First-principles data

Al substitution for Si at the (110) TB in MnP-type NiSi, substitutional at a Si site 3.3 Å from the GB plane, one solute per 0.68 nm² by r2SCAN (remark: not checked against measurements) => segregation energy from substitutional solution in the NiSi bulk (negative when the solute is bound) 0.00 eV